First-principles data

At the r2SCAN+rVV10 level, the reaction Si-O + NH3 → Si-NH2 + H-O of one molecule with one Si-O bond in low-density a-SiO2 (lowest obtained in a survey of bonds of the same type) (remark: barely checked against measurements; the glass is a bond-switching model; probably about 0.2 eV too low, to judge by coupled cluster on molecules) shows a transition-state energy relative to the gas-phase molecule and pristine glass of 0.56 eV.